Compound  Symmetry  Case  Method  Remark  Substitution energy [eV]
Au3Sb2  P21/c  Ag substituting for Au (6-fold site), 1 in 18  PBEsol  -  0.5
cubic scandia  Ia-3  silicon-for-oxygen substitution (Si_O), 1 in every 24 substituted  MACE-MPA-0 (machine-learned potential)  -  9.2
cubic triniobium tin  -  gold-for-niobium substitution (Au_Nb), 1 in every 24 substituted  r2SCAN  -  0.0
RuI3 (ruthenium(III) iodide)  P6_3/mcm  cobalt-for-ruthenium substitution (Co_Ru), 1 in every 6 substituted  PET-OMat-S (machine-learned potential)  doubtful: it includes the strain energy of another functional's geometry  0.0
orthorhombic La2CoO4  -  sulfur-for-oxygen substitution (S_O) (6-fold site), 1 in every 16 substituted  vdW-DF2  doubtful: it includes the strain energy of another functional's geometry  4.0
RuSeTe  P2_1/c  bismuth-for-tellurium substitution (Bi_Te), 1 in every 8 substituted  HSE06  doubtful: it includes the strain energy of another functional's geometry  1.4
ScZrTe  P4/nmm  Hf substituting for Sc, 1 in 8  PET-MAD-S 1.6 (machine-learned potential)  -  1.1
Ba2LaSbO6  C2/m  Ge substituting for Sb, 1 in 4  r²SCAN+rVV10  -  2.2